First-principles data

rhombohedral PtIBr [R-3] / r²SCAN+D4 / crystallographic density D<sub>x</sub> 7.26 g/cm³ / energy above the lowest-energy combination of other phases 32 meV atom⁻¹